DFT results

crystal & symmetry & system & theory & remark & result \\
\hline
orthorhombic Cu$_2$SbSn & Amm2 & - & DFT (LDA) & doubtful & density of states within about 0.4 eV of the Fermi level 0.416 states/eV per atom \\
monoclinic S$_6$SnTaZr & Cm & -1% biaxial strain parallel to (001) & HSE06+D3(BJ) & - & density of states within about 0.2 eV of the Fermi level 0.152 states/eV per atom \\
monoclinic Au$_2$Sc$_2$Zn$_3$ & C2/m & -2.4% biaxial strain parallel to (100) & DFT-r2SCAN & - & volume 17.3 Å³ per atom \\
monoclinic AlCsS$_2$ & C2/c & uniaxial strain ε = -2.25% along [010] & DFT-PBEsol & - & volume 29.7 Å³ per atom \\
hexagonal Se$_2$Te$_4$V$_3$ & P-6m2 & - & r²SCAN+rVV10 & - & net moment 0.34 μB per atom \\
monoclinic Ba$_2$O$_2$SnTe$_2$ & P2$_1$/m & - & HSEsol & - & theoretical smallest direct gap 2.071 eV; median energy of the optical transitions 5.990 eV \\
tetragonal Gd$_2$OSc$_2$ & P4/mmm & at a pressure of 8 GPa & DFT-PBEsol & - & lattice constant a 4.799 Å; lattice constant c 4.159 Å; density 7.288 g/cm³; mean distance to the nearest neighbour 2.427 Å; mean distance from the Gd site to its 2 nearest neighbours 2.399 Å \\
cubic CoPt$_7$ & Fm-3m & lattice fixed to that of Ru$_7$Co & DFT-r2SCAN & - & density of states within about 0.2 eV of the Fermi level 0.989 states/eV per atom; spin polarisation near the Fermi level -13.29 %; largest spin moment on one atom 2.233 μB \\
scheelite-type BaMoO4 & I41/a & +3% uniaxial strain along [100] & DFT-HSE06 & doubtful & mean electron mass 2.12 electron masses \\
tetragonal BGaN$_2$ & P-4m2 & uniaxial strain ε = +1% along [110] & DFT-r2SCAN & - & volume 8.5 Å³ per atom \\
triclinic Ag$_2$Cs$_2$Se$_4$Zr & P1 & - & DFT-r2SCAN & - & theoretical band gap 1.22 eV \\
hexagonal Au$_5$Cd & P-62m & lattice fixed to that of Au$_5$Zn & DFT-HSE06 & - & density of states within about 0.2 eV of the Fermi level 0.222 states/eV per atom \\